Calculated properties

Within DFT (PBE), Cs3CoI5 [Fm-3m] is found to have a density ρ of 3.37 g/cm^3, an E$_{hull}$ (compound itself excluded from the hull) of 38 meV atom⁻¹ and a cohesive energy of 2.59 eV per atom.

Ba4Mn3O9 [Imm2] was studied in r2SCAN meta-GGA, where its highest magnetic moment on any atom equals 4.03 Bohr magnetons, its μ_0M_s equals 0.00 T and its ferromagnetic stabilization energy relative to the lowest competing magnetic order equals -108 meV per magnetic atom.

Within PBEsol+DMFT at 600 K with a fixed double counting, paramagnetic, Na$_{2}$OSb$_{2}$Ti$_{2}$ [I4/mmm] is found to have a calculated paramagnetic-phase band gap from dynamical mean-field theory of 0.0 eV, a mass enhancement m*/m from DFT+DMFT of 1.5, a DMFT-calculated electronic heat capacity coefficient per f.u. of 15.3 mJ/(mol K²), a max. local √⟨m_z²⟩ (DMFT) of 1.55 Bohr magnetons and a largest screened local moment along one axis from paramagnetic DMFT of 0.4 Bohr magnetons.

Within r2SCAN meta-GGA, Li$_{4}$Lu$_{3}$O$_{8}$Y [P$\bar{4}$m2] is found to have a magnetic moment per atom of 0.00 μB per atom.

Within r2SCAN meta-GGA, MgBe3SiC3 [R3m] is found to have a density ρ of 2.74 g/cm^3 and a cohesive energy of 5.18 eV per atom.

Cd$_{3}$CsScTe$_{5}$ [R3m] was studied in r2SCAN meta-GGA, where its mean atomic volume equals 35.9 Å³/atom.

Na2H(BH4) [Pmc21] was studied in PBEsol, at 300 K with vibrations, where its vibrationally corrected PBEsol equilibrium volume at 300 K equals 12.39 Å³/atom.

Within r2SCAN meta-GGA, GeLi$_{3}$Mn$_{2}$P [P4mm] is found to have a formation energy from the elements of -0.52 eV per atom.

Within r²SCAN+U, FeCO3 [C2/c] is found to have an energy difference ΔE = E(AFM) − E(FM) with both states in the same structure of -6.6 meV per magnetic atom, a change in E$_{AFM}$ − E$_{FM}$ per 1% volume expansion of 0.30 meV per magnetic atom, a volume change on going from antiparallel to parallel spin order of 0.08 %, a moment magnitude with parallel spin alignment relative to that with antiparallel alignment of 1.00, an absolute value of the change in E(↑↓) − E(↑↑) for a volume expansion of 1% of 0.30 meV per magnetic atom and an unsigned relative volume change to equalize the energies of the two spin orders of 21.8 %.

Within a fit to the RPA's screening (on r²SCAN's bands), rock-salt SrTe is found to have an inverse screening radius of 1.15 Å⁻¹.

1T-NbTe$_{2}$ was studied in r²SCAN+rVV10, where its density ρ equals 7.10 g/cm^3, its E$_{hull}$ (compound itself excluded from the hull) equals 34 meV atom⁻¹, its cohesive energy equals 4.44 eV per atom and its N(E$_{F}$) equals 0.66 per eV per atom. In the lab, NbTe2 (C2/m) shows a density of 7.62 g/cm³.

Within r2SCAN meta-GGA, BaO$_{4}$SrZr [I4mm] is found to have a mean atomic volume of 16.2 Å³/atom.

CrF$_{6}$Hg$_{3}$O$_{2}$ [R$\bar{3}$m] was studied in r²SCAN+U+rVV10 fit to orders, Monte Carlo, where its Curie temperature from exchange parameters fitted to energies of magnetic configurations equals 22 K.

CsInTe2 [I4/mcm] was studied in r²SCAN+rVV10, where its magnetic moment per atom equals 0.00 μB per atom.

Ba$_{2}$BiI$_{4}$NaRb$_{2}$ [P2/m] was studied in r2SCAN meta-GGA, where its magnetic moment per atom equals 0.00 μB per atom.

AlLaPt [Pnma] was studied in r2SCAN meta-GGA, where its magnetic moment per atom equals 0.00 μB per atom.